DFT results

crystal; space group; functional; remark; result
AlCl3; R-3; r2SCAN+D3(BJ); -; largest normal-mode wavenumber at the simulation cell's Brillouin-zone center 450.7 cm^-1
Ag5AuSn2; Amm2; GGA-PBEsol; -; largest normal-mode wavenumber at the simulation cell's Brillouin-zone center 165.1 cm^-1
BaSrTiSnO6; F-43m; GGA-PBEsol; -; "largest normal-mode wavenumber at the simulation cell's Brillouin-zone center 783.4 cm^-1; VRH shear modulus G 101.4 GPa; Hill Young's modulus EH 253.2 GPa; ν (Hill average) 0.248; polycrystalline P-wave velocity 6.960 km s⁻¹; polycrystalline shear wave velocity 4.027 km s⁻¹"
Fr4Mg2SeS3; Cm; PET-MAD-S 1.6 (machine-learned potential); doubtful: it relaxed to a cell whose proportions differ from the given one's by over 8%; "largest normal-mode wavenumber at the simulation cell's Brillouin-zone center 366.1 cm^-1; ΔH_mix relative to Fr2MgS2 (Ibam) and Fr2MgSe2 (Ibam) -4.521 meV atom⁻¹"
Sr2BiSbO2S3; Cm, No. 8; MACE-MPA-0 (machine-learned potential); -; "largest normal-mode wavenumber at the simulation cell's Brillouin-zone center 609.3 cm^-1; ΔH_mix relative to Sr2Sb2O2S3 (C2/m) and Sr2Bi2O2S3 (C2/m) -2.768 meV atom⁻¹"
Au7CdInGa2; C2; SevenNet-0 (machine-learned potential); -; largest normal-mode wavenumber at the simulation cell's Brillouin-zone center 157.2 cm^-1
Mg4SnGeO8; Cm; MACE-MPA-0 (machine-learned potential); -; largest normal-mode wavenumber at the simulation cell's Brillouin-zone center 667.1 cm^-1
Cs3GaAs2; C2/c, No. 15; PET-OMat-S (machine-learned potential); -; largest normal-mode wavenumber at the simulation cell's Brillouin-zone center 353.9 cm^-1
H4MnSOCl2; C2, No. 5; PET-OMat-S+D3(BJ) (machine-learned potential); -; largest normal-mode wavenumber at the simulation cell's Brillouin-zone center 3647 cm^-1
CoCuCr2O8; C2/m, No. 12; MACE-MPA-0 (machine-learned potential); -; largest normal-mode wavenumber at the simulation cell's Brillouin-zone center 857.9 cm^-1
TaNbSbO7F; Amm2, No. 38; SevenNet-0+D3(BJ) (machine-learned potential); -; largest normal-mode wavenumber at the simulation cell's Brillouin-zone center 819.9 cm^-1
Ag4Bi3SbO4S4; I4mm, No. 107; SevenNet-l3i5+D3(BJ) (machine-learned potential); -; largest normal-mode wavenumber at the simulation cell's Brillouin-zone center 500.1 cm^-1